Computed values

rev-vdW-DF2 run on the reaction CH3N(CH2)CH2* → CH3N(CH)CH2* + H* on Ni(111) (remark: not checked against measurements) finished: reaction energy relative to isolated adsorbed species, without coadsorbate interactions = -0.11 eV
rev-vdW-DF2 run on reaction SiF3N(CH3)2* → N(CH3)2* + SiF3* on Ni-terminated δ-Ni2Si(100) (axes b < a < c) (remark: not checked against measurements) finished: reaction energy relative to isolated adsorbed species, without coadsorbate interactions = -0.13 eV